Calculated properties

Within r2SCAN meta-GGA, LuY₃S₄ (C2/m, no. 12) is found to have an interband ε2 (0.5 eV) of 24, an interband ε2 (0.75 eV) of 6.2, an interband ε2 (1 eV) of 3.0, an interband ε2 (1.25 eV) of 2.2, an interband ε2 (1.5 eV) of 1.7 and an interband ε2 (2 eV) of 1.3. Within r2SCAN meta-GGA, Ag₅CuF₆ (P1̄, no. 2) is found to have a net moment of 0.1 μB per atom. TiTaAu (P4/nmm, no. 129) was studied in r2SCAN meta-GGA, where its wavelength (dip in reflectance) equals 700 nm and its reflectance (dip in reflectance) equals 52 %. MnFeB (P1̄, no. 2) was studied in r2SCAN meta-GGA, where its net moment equals 0.0 μB per atom. Within r2SCAN meta-GGA, Y₂Pt₃Al₄Ge (P4̄m2, no. 115) is found to have a unscreened plasma energy of free electrons of 4.80 eV, a least unscreened plasma energy over polarisations of 2.77 eV, a lowest plasmon of 16.32 eV, a plasmonic quality −ε1/ε2 at 633 nm of 0.29, a sunlight absorbed by an opaque piece of 37 % and a daylight through a 10 nm film of 28 %. Within HSE06+SOC, Ag₂HgGeTeSe₃ (Cm, no. 8) is found to have a mean electron mass of 0.09 electron masses. Rb2LaDyS4 (P2/m) was studied in r2SCAN+rVV10, where its hole mass (at 4° from a) equals 0.72 m_e, its hole mass (along b) equals 0.97 m_e and its hole mass (at 4° from the normal to the ab plane) equals 4.2 m_e. Within r2SCAN+rVV10, K₆GaBi₃ (P2₁/m, no. 11) is found to have a mean Bader basin volume (K) of 25.5 Å³, a mean Bader basin volume (Ga) of 28.2 Å³ and a mean Bader basin volume (Bi) of 66.1 Å³. Within r2SCAN meta-GGA, TiV₄W₂ (P1, no. 1) is found to have a mean Bader basin volume (Ti) of 11.0 Å³, a mean Bader basin volume (V) of 12.1 Å³ and a mean Bader basin volume (W) of 21.0 Å³. Within r2SCAN meta-GGA, SmOsSi₃ (I4mm, no. 107) is found to have an electrons per atom (filled shells, Sm 5d) of 2.3, a band centre from the Fermi level (filled shells, Sm 5d) of -3.03 eV, an electrons per atom (filled shells, Os 5d) of 7.3, a band centre from the Fermi level (filled shells, Os 5d) of -3.05 eV, an electrons per atom (filled shells, Si 3p) of 2.7 and a band centre from the Fermi level (filled shells, Si 3p) of -3.92 eV. Within r2SCAN meta-GGA, Hf5Sn3 (P63/mcm) is found to have a colour CIELAB (L*) of 78, a colour CIELAB (a*) of -1, a colour CIELAB (b*) of 5 and a colour CIELAB (C*) of 5. Fe₂Pt₃Cu₂ (Cmmm, no. 65) was studied in r2SCAN meta-GGA, where its energy of formation equals -0.2 eV per atom. Within r2SCAN meta-GGA, ordered LaPt₂Ge₁.₅Si₀.₅ (P4̄m2, no. 115) is found to have a states at Fermi level with spin-orbit coupling of 0.51 per eV per atom. C₁₂H₁₈Au₂CuN₆ (P2₁, no. 4) was studied in r2SCAN+rVV10, where its net moment equals 0.0 μB per atom. Within r2SCAN meta-GGA, Li₃TbHo₂Se₆ (C2/m, no. 12) is found to have an energy of formation of -2.0 eV per atom. Within r2SCAN+rVV10, Cs₂KAg₂Br₇ (I4/mmm, no. 139) is found to have an electrons per atom (filled shells, Cs 5p) of 6.0, a band centre from the Fermi level (filled shells, Cs 5p) of -7.26 eV, an electrons per atom (filled shells, K 3p) of 6.0, a band centre from the Fermi level (filled shells, K 3p) of -12.90 eV, an electrons per atom (filled shells, Ag 4d) of 9.6 and a band centre from the Fermi level (filled shells, Ag 4d) of -3.77 eV. Zr₂Pt₉Ag (P4/mmm, no. 123) was studied in r2SCAN meta-GGA, where its nearest neighbours (Zr–Pt) equals 2.77 Å, its nearest neighbours (Pt–Pt) equals 2.82 Å and its nearest neighbours (Pt–Ag) equals 2.83 Å. PaVO₅ (C2/c, no. 15) was studied in HSE06 hybrid DFT, where its computed least direct gap equals 4.47 eV, its computed band gap with spin-orbit coupling equals 4.29 eV and its computed least direct gap with spin-orbit coupling equals 4.33 eV. Within r2SCAN meta-GGA, Zn4SiS6 (Cc) is found to have a distance to the next valence band of 0.03 eV. VMo₂Rh₃ (Cmmm, no. 65) was studied in r2SCAN meta-GGA, where its interband ε2 (0.5 eV) equals 50, its interband ε2 (0.75 eV) equals 31, its interband ε2 (1 eV) equals 38, its interband ε2 (1.25 eV) equals 44, its interband ε2 (1.5 eV) equals 44 and its interband ε2 (2 eV) equals 44. Within r2SCAN+rVV10, C₄H₁₄Br₂N₂O (C2/c, no. 15) is found to have a distance to the next valence band of 0.02 eV. Within r2SCAN meta-GGA, Y4RhBi (P21/m) is found to have a states at Fermi level with spin-orbit coupling of 0.73 per eV per atom. Pd8AuAl2 (C2/m) was studied in r2SCAN meta-GGA, where its states at Fermi level with spin-orbit coupling equals 0.42 per eV per atom. Within r2SCAN+U, BiMnO₄ (P2/c, no. 13) is found to have a gap slope with pressure of -15.7 meV/GPa, a computed gap slope with log volume of 1.76 eV, a computed least direct gap slope with log volume of 1.41 eV, a log moment slope with log volume of 0.29 and a hydrostatic bulk modulus of 112 GPa. Ni2RuIr2 (Immm) was studied in r2SCAN meta-GGA, where its magnetisation equals 0.25 T and its spin polarisation at Fermi level equals -27 %. Within HSE06 hybrid DFT, BiCoO(PO₄) (P2₁/c, no. 14) is found to have a computed band gap of 4.6 eV. C₁₂H₁₂CoN₁₀O₁₀S₂ (P1̄, no. 2) was studied in r2SCAN+rVV10, where its net moment equals 0.1 μB per atom. Within r2SCAN meta-GGA, SrRhIn₂Al₂ (Pmma, no. 51) is found to have an energy of formation of -0.6 eV per atom. Within r2SCAN meta-GGA, SrLaPt₂Ge₄ (Amm2, no. 38) is found to have a quadrupole coupling size (La) of 19.2 MHz and a highest NQR line (La) of 3.95 MHz. Within r2SCAN meta-GGA, barium sulphate (P2₁/c, no. 14) is found to have a hole mass (at 8° from the normal to the ab plane) of 6.0 m_e, a hole mass (along b) of 16 m_e and a hole mass (at 8° from a) of 22 m_e. Within r2SCAN meta-GGA, Y10PtIn3 (P63/mmc) is found to have an electrons per atom (filled shells, In 5p) of 2.6 and a band centre from the Fermi level (filled shells, In 5p) of -1.84 eV. Within r2SCAN+rVV10 shifted to the HSE06 gap, Rb2InP (Amm2) is found to have a refractive index at 589 nm (along a) of 3.06, a refractive index at 589 nm (along b) of 2.21 and a refractive index at 589 nm (along c) of 2.59.